First-principles data

PBEsol gives Sc4ZrO (C2/c) (ε_[100] = +1.5%, uniaxial) a V/N of 19.3 A^3/atom.

PET-OMAD-S (machine-learned potential) predicts that Nb4MoSi3C8 (P3m1) (biaxially strained by +1.6% in the (0001) plane) has a V/N of 12.7 A^3/atom.